With r2SCAN+rVV10, we obtain for C14H12N2Se4 (P-1) (under 2 GPa) a hole mass (harmonic mean over directions) of 2.253 m_e.